Calculated properties

According to DFT (r2SCAN), LaY<sub>7</sub>Sc<sub>2</sub> [#71] has a net moment of 0.00 μB/atom.
At the r2SCAN+U level, KAg<sub>2</sub>NpBr<sub>8</sub> [#2] shows a net moment of 0.00 μB/atom.
According to DFT (r2SCAN), Ca<sub>2</sub>CeHfAs<sub>4</sub> [#10] has an electron density of states mass of 1.1 m_e, an effective density of conduction states at 300 K of 2.8e+19 per cm³, a distance to the next conduction band of 0.00 eV, a hole mass of 0.68 m_e, a hole density of states mass of 0.96 m_e and an effective density of valence states at 300 K of 2.4e+19 per cm³.
According to hybrid DFT (HSE06), Li2NpO3 [Cmmm] has a computed least direct gap of 3.10 eV.